{"formula": "aqueous conversion of [Sb(NO3)(OH)2(H2O)2] (distorted square pyramidal, singlet, ligand bound by 1 O) to [Sb(NO3)(OH)2] (trigonal pyramidal, singlet, ligand bound by 1 O)", "case": "balanced by liquid water; ligand, in any protonation state: nitrate", "xc": "LC-ωPBE-D3(BJ)/SMD//B3LYP-D4 with no outer waters", "remark": "not checked against measurements", "standard Gibbs free energy change at 25 °C [kJ/mol]": -22.1}
{"formula": "aqueous conversion of C6H7O7⁻ (singlet, protonated at alcohol O and carboxyl O ×2) to C6H7O7⁻ (singlet, closed by a hydrogen bond from an acidic OH to another of its oxygens, protonated at alcohol O and carboxyl O ×2)", "case": "ligand, in any protonation state: citrate", "xc": "r2SCAN-D4/SMD//B3LYP-D4 with no outer waters", "remark": "not checked against measurements", "standard Gibbs free energy change at 25 °C [kJ/mol]": -24.2}
{"formula": "aqueous conversion of [Bi(C2H6O7P2)(H2O)6]⁺ (dodecahedral, singlet, ligand bound by 2 phosphoryl O, protonated at alcohol O and phosphoryl O ×2) to [Bi(C2H6O7P2)(H2O)4]⁺ (octahedral, singlet, ligand bound by 2 phosphoryl O, protonated at alcohol O and phosphoryl O ×2)", "case": "balanced by liquid water; ligand, in any protonation state: 1-hydroxyethane-1,1-diphosphonate", "xc": "r2SCAN-D4/SMD//B3LYP-D4 with no outer waters", "remark": "not checked against measurements", "standard Gibbs free energy change at 25 °C [kJ/mol]": 0.0}
{"formula": "aqueous conversion of [AsO2(C2H3O2)(OH)]⁻ (distorted tetrahedral, singlet, ligand bound by 1 carboxyl O) to [As(C2H3O2)(OH)5]⁻ (octahedral, singlet, ligand bound by 1 carboxyl O)", "case": "balanced by liquid water; ligand, in any protonation state: acetate", "xc": "ωB97M-V/SMD//B3LYP-D4 with no outer waters", "remark": "not checked against measurements", "standard Gibbs free energy change at 25 °C [kJ/mol]": 20.2}
{"formula": "aqueous conversion of [Hf(C2O4)(OH)3(H2O)]⁻ (distorted octahedral, singlet, ligand bound by 2 carboxyl O) to [Hf(C2O4)(OH)3]⁻ (trigonal bipyramidal, singlet, ligand bound by 2 carboxyl O)", "case": "balanced by liquid water; ligand, in any protonation state: oxalate", "xc": "ωB97M-V/SMD//B3LYP-D4 with no outer waters", "remark": "not checked against measurements", "standard Gibbs free energy change at 25 °C [kJ/mol]": 21.5}
{"formula": "aqueous conversion of [Zn(NO3)2(H2O)4] (octahedral, singlet, ligand bound by 2 O) to [Zn(NO3)2(H2O)2] (octahedral, singlet, ligand bound by 4 O)", "case": "balanced by liquid water; ligand, in any protonation state: nitrate", "xc": "ωB97M-V/SMD//B3LYP-D4 with no outer waters", "remark": "not checked against measurements", "standard Gibbs free energy change at 25 °C [kJ/mol]": -2.3}
{"formula": "aqueous conversion of [VOF2(OH)(H2O)2] (distorted octahedral, singlet) to [VOF2(OH)(H2O)] (square pyramidal, singlet)", "case": "liquid water as the balancing species", "xc": "r2SCAN-D4/SMD//B3LYP-D4 with no outer waters", "remark": "not checked against measurements", "standard Gibbs free energy change at 25 °C [kJ/mol]": 4.0}
{"formula": "aqueous conversion of [Pd(SO4)(H2O)3] (square planar, singlet, ligand bound by 1 sulfuryl O) to [Pd(SO4)(H2O)2] (square planar, singlet, ligand bound by 2 sulfuryl O)", "case": "balanced by liquid water; ligand, in any protonation state: sulfate", "xc": "PBE0-D3(BJ)/SMD//B3LYP-D4 with no outer waters", "remark": "not checked against measurements", "standard Gibbs free energy change at 25 °C [kJ/mol]": -1.5}
{"formula": "aqueous conversion of [Ge(HPO4)(OH)3]⁻ (tetrahedral, singlet, ligand bound by 1 phosphoryl O, protonated at phosphoryl O) to [Ge(H2PO4)(OH)4]⁻ (trigonal bipyramidal, singlet, ligand bound by 1 phosphoryl O, protonated at phosphoryl O ×2)", "case": "balanced by liquid water; ligand, in any protonation state: phosphate", "xc": "ωB97M-V/SMD//B3LYP-D4 with no outer waters", "remark": "not checked against measurements", "standard Gibbs free energy change at 25 °C [kJ/mol]": 2.1}
{"formula": "the aqueous conversion of [Sr(NH3)(H2O)8]²⁺ (tricapped trigonal prismatic, singlet) to [Sr(NH3)(H2O)6]²⁺ (capped trigonal prismatic, singlet)", "case": "balanced by liquid water", "xc": "r2SCAN-D4/SMD//B3LYP-D4 with no outer waters", "remark": "not checked against measurements", "standard Gibbs free energy change at 25 °C [kJ/mol]": -1.2}
{"formula": "aqueous conversion of [In(NO3)(H2O)5]²⁺ (octahedral, singlet, ligand bound by 1 O) to [In(NO3)(H2O)5]²⁺ (pentagonal bipyramidal, singlet, ligand bound by 2 O)", "case": "ligand, in any protonation state: nitrate", "xc": "ωB97M-V/SMD//B3LYP-D4 with no outer waters", "remark": "not checked against measurements", "standard Gibbs free energy change at 25 °C [kJ/mol]": -5.5}
{"formula": "aqueous conversion of [Cd(OH)3(H2O)]⁻ (distorted tetrahedral, singlet) to [Cd(OH)3]⁻ (trigonal planar, singlet)", "case": "liquid water as the balancing species", "xc": "r2SCAN-D4/SMD//B3LYP-D4 with no outer waters", "remark": "not checked against measurements", "standard Gibbs free energy change at 25 °C [kJ/mol]": 4.2}
{"formula": "aqueous conversion of [Fe(HCO3)(OH)(H2O)4]⁺ (octahedral, sextet, ligand bound by 1 O, protonated at O) to [Fe(CO3)(H2O)4]⁺ (octahedral, sextet, ligand bound by 2 O)", "case": "balanced by liquid water; ligand, in any protonation state: carbonate", "xc": "r2SCAN-D4/SMD//B3LYP-D4 with no outer waters", "remark": "not checked against measurements", "standard Gibbs free energy change at 25 °C [kJ/mol]": 9.4}
{"formula": "aqueous conversion of [HfF(OH)(H2O)5]²⁺ (distorted pentagonal bipyramidal, singlet) to [HfF(OH)(H2O)6]²⁺ (dodecahedral, singlet)", "case": "liquid water as the balancing species", "xc": "PBE0-D3(BJ)/SMD//B3LYP-D4 with no outer waters", "remark": "not checked against measurements", "standard Gibbs free energy change at 25 °C [kJ/mol]": 11.5}
{"formula": "the aqueous conversion of [Fe(CH2N5)(H2O)5]⁺ (octahedral, quintet, ligand bound by 1 ring N) to [Fe(CH2N5)(H2O)4]⁺ (trigonal bipyramidal, quintet, ligand bound by 1 ring N)", "case": "balanced by liquid water; ligand, in any protonation state: 5-aminotetrazolate", "xc": "LC-ωPBE-D3(BJ)/SMD//B3LYP-D4 with no outer waters", "remark": "not checked against measurements", "standard Gibbs free energy change at 25 °C [kJ/mol]": 5.5}
{"formula": "aqueous conversion of [MoO2(C4H4O6)(OH)(H2O)]⁻ (distorted octahedral, singlet, ligand bound by 1 alcohol O and 1 carboxyl O, protonated at alcohol O and carboxyl O) to [MoO2(C4H4O6)(OH)]⁻ (octahedral, singlet, ligand bound by 1 alcohol O and 2 carboxyl O, protonated at alcohol O and carboxyl O)", "case": "balanced by liquid water; ligand, in any protonation state: L-tartrate", "xc": "r2SCAN-D4/SMD//B3LYP-D4 with no outer waters", "remark": "not checked against measurements", "standard Gibbs free energy change at 25 °C [kJ/mol]": -0.3}